When HCOOH adsorbed on bare Ru(0001) (coverage 0.99 per nm², intact) is calculated with r2SCAN+rVV10 (remark: at best metastable, as a reacted form is lower in r2SCAN+rVV10), the shortest bond from adsorbate O to surface Ru is 2.16 Å, the largest change in C-O bond length on adsorption is -0.044 Å, the largest change in O-H bond length on adsorption is 0.041 Å and the largest change in C-H bond length on adsorption is -0.005 Å.